{"compound": "moly disilicide (MoSi2)", "space_group": "I4/mmm", "system": "C11b, [100](001) shear, all other σ_ij = 0", "method": "DFT-r2SCAN", "d(Si–Si) (most elongated Si–Si bond, shear strain γ = 0%) [Å]": 2.628, "d(Si–Si) (most elongated Si–Si bond, shear strain γ = 1.4%) [Å]": 2.642, "d(Si–Si) (most elongated Si–Si bond, shear strain γ = 3.5%) [Å]": 2.665, "d(Si–Si) (most elongated Si–Si bond, shear strain γ = 7%) [Å]": 2.705, "d(Si–Si) (most elongated Si–Si bond, shear strain γ = 10.5%) [Å]": 2.749, "d(Si–Si) (most elongated Si–Si bond, shear strain γ = 14%) [Å]": 2.795}
{"compound": "elemental silicon (Si)", "space_group": "Fd-3m", "system": "ordered alloy formed by replacing 1 out of every 8 Si atoms with As, cell formula Si7As, SG P-43m, charge 0, shear plane (111), shear direction [11-2], other σ_ij = 0", "method": "DFT-r2SCAN", "d(Si–Si) (most elongated Si–Si bond, shear strain γ = 17.5%) [Å]": 2.379, "d(Si–Si) (most elongated Si–Si bond, shear strain γ = 21%) [Å]": 2.388, "d(Si–Si) (most elongated Si–Si bond, shear strain γ = 24.5%) [Å]": 2.396, "d(Si–Si) (most elongated Si–Si bond, shear strain γ = 28%) [Å]": 2.404, "d(Si–Si) (most elongated Si–Si bond, shear strain γ = 31.5%) [Å]": 2.413, "d(Si–Si) (most elongated Si–Si bond, shear strain γ = 35%) [Å]": 2.423}